Calculated properties

Q: What does r2SCAN, from the optical spectrum give for CuZnS2 [R3m]?
A: The plasma energy of the free electrons is 3.67 eV.

Task: estimate the r2SCAN+rVV10, from the optical spectrum result for NaNiGa2 [Cmcm].
Answer: plasma energy of the free electrons 5.05 eV

Q: What does r2SCAN+rVV10, from the optical spectrum give for tetragonal Ba2Bi2F2Mg [P4/nmm]?
A: The plasma energy of the free electrons is 3.87 eV.

Task: estimate the r2SCAN+rVV10, from the optical spectrum result for Pr4InTe3 [Pm-3m].
Answer: plasma energy of the free electrons 3.06 eV